## otherwise Br-covered Si(001)-2×1, reaction SiH2Cl2(g) → SiHCl2* + H* (dissociative adsorption) at the two atoms of one dimer (bare Si and bare Si), 2.36 nm² cell
r2SCAN+rVV10 results
bond distance of the new Si-Si bond in the product state: 2.36 Å
d(H-Si) of the new bond, product: 1.49 Å